First-principles data

Calculations on one impact of a neutral 50 eV Ar atom on α-cristobalite SiO2(101) at 4.9 single silanols nm⁻² after addition of HCl (2.5 nm⁻²) (incident along the normal, aimed at a point 0.1 Å from the highest Si atom, on a line that passes 1.16 Å from H 0.5 Å above the top and 0.81 Å from O 0.1 Å below the top, slab at 0 K, depths below the host's highest atom, negative above it) with r2SCAN molecular dynamics (remark: the slab is thin for this impact; one trajectory, not a mean) yield a depth of the impinging particle after 22.9 fs of simulation time of -0.62 Å, a depth of the impinging particle after 28.7 fs of simulation time of -0.05 Å, a depth of the impinging particle after 75.3 fs of simulation time of 0.31 Å, a depth of the impinging particle after 126.3 fs of simulation time of -0.69 Å, a depth of the impinging particle after 180.5 fs of simulation time of -2.04 Å and a depth of the impinging particle after 254.9 fs of simulation time of -3.89 Å. With r2SCAN molecular dynamics, we obtain for one impact of a neutral 50 eV Ar atom on bromine-terminated silicon (100) in the 2×1 reconstruction (one Br at each end of every dimer) (55° off-normal incidence, trajectory 1.80 Å from Br sitting 2.1 Å above the top and 1.84 Å from Br sitting 2.1 Å above the top, 0 K substrate, depths referenced to the uppermost host atom, positive downward, negative above it) (remark: one trajectory, not a mean) a depth of the impinging particle after 26 fs of simulation time of -3.45 Å, a depth of the impinging particle after 30.4 fs of simulation time of -3.10 Å, a depth of the impinging particle after 77.1 fs of simulation time of -0.14 Å, a depth of the impinging particle after 104.2 fs of simulation time of 1.27 Å, a depth of the impinging particle after 133.9 fs of simulation time of 0.58 Å and a depth of the impinging particle after 224.8 fs of simulation time of -2.80 Å. Calculations on one impact of a neutral 25 eV Ar atom on initially bare monoclinic HfO2(-111), after adding 10.7 HF per nm² (incidence: normal, impact parameters: 1.26 Å (H, 0.3 Å deep) and 1.79 Å (F, 0.2 Å deep), slab temperature: 0 K, depth origin: topmost host atom, positive downward) with r2SCAN molecular dynamics (remark: one trajectory, not a mean) yield a depth of the impinging particle after 1.2 fs of simulation time of -2.54 Å, a depth of the impinging particle after 7.1 fs of simulation time of -1.89 Å, a depth of the impinging particle after 13 fs of simulation time of -1.24 Å, a depth of the impinging particle after 19.1 fs of simulation time of -0.59 Å, a depth of the impinging particle after 25.6 fs of simulation time of 0.05 Å and a depth of the impinging particle after 32.8 fs of simulation time of 0.67 Å. Calculations on one impact of a neutral 25 eV Ar atom on β-Si3N4(0001) with 6.0 NH2 and 6.0 NH groups per nm², Cl-substituted at 6.0 NH2 sites per nm² (target at 0 K, bombarded at normal incidence, line of incidence 0.08 Å from H (0.7 Å above the surface) and 0.49 Å from N (0.1 Å deep), depth zero at the highest host atom, negative on the vacuum side) with r2SCAN molecular dynamics (remark: one trajectory, not a mean) yield a depth of the impinging particle after 35.9 fs of simulation time of -1.17 Å, a depth of the impinging particle after 44.3 fs of simulation time of -0.77 Å, a depth of the impinging particle after 87.8 fs of simulation time of -0.32 Å, a depth of the impinging particle after 123.7 fs of simulation time of -1.28 Å, a depth of the impinging particle after 169.5 fs of simulation time of -3.03 Å and a depth of the impinging particle after 199.6 fs of simulation time of -4.28 Å. Calculations on one impact of a neutral 35 eV Ar atom on reconstructed F-terminated a-Al2O3 surface (target at 0 K, bombarded at normal incidence, line of incidence 1.32 Å from F (0.7 Å above the surface) and 1.45 Å from Al (0.5 Å deep), depth zero at the highest host atom, negative on the vacuum side) with r2SCAN molecular dynamics (remark: one trajectory, not a mean; a learned potential made the glass) yield a depth of the impinging particle after 32 fs of simulation time of -0.10 Å, a depth of the impinging particle after 34.8 fs of simulation time of 0.07 Å, a depth of the impinging particle after 58.1 fs of simulation time of 0.77 Å, a depth of the impinging particle after 90.7 fs of simulation time of 0.72 Å, a depth of the impinging particle after 131.7 fs of simulation time of -0.46 Å and a depth of the impinging particle after 165.2 fs of simulation time of -1.75 Å. With r2SCAN molecular dynamics, we obtain for one impact of a neutral 35 eV Ar atom on pristine tungsten (110) surface (launched straight down at a 0 K slab, toward a spot 0.1 Å from the middle of the widest space between top atoms, on a line 1.57 Å from one top W and 1.73 Å from a second, depths counted down from the highest host atom, negative values lying above it) (remark: one trajectory, not a mean) a depth of the impinging particle after 37.9 fs of simulation time of -0.01 Å, a depth of the impinging particle after 78.5 fs of simulation time of -0.28 Å, a depth of the impinging particle after 104.1 fs of simulation time of -1.59 Å, a depth of the impinging particle after 127.6 fs of simulation time of -2.89 Å and a depth of the impinging particle after 151 fs of simulation time of -4.19 Å. Calculations on one impact of a neutral 15 eV Ar atom on clean Si0.5Ge0.5(100) with the p(2×2) buckled-dimer reconstruction (impinging along the normal, 0.1 Å from the highest Si atom, its line 0.10 Å from an Si 0.9 Å down and 1.97 Å from an Ge 3.1 Å down, 0 K slab, depth counted downward from the host's highest atom, negative above it) with r2SCAN molecular dynamics (remark: one trajectory, not a mean) yield a depth of the impinging particle after 61.9 fs of simulation time of -0.34 Å, a depth of the impinging particle after 84.9 fs of simulation time of -0.57 Å, a depth of the impinging particle after 126.9 fs of simulation time of -1.18 Å, a depth of the impinging particle after 168.9 fs of simulation time of -1.89 Å, a depth of the impinging particle after 210.9 fs of simulation time of -2.83 Å and a depth of the impinging particle after 252.9 fs of simulation time of -3.89 Å.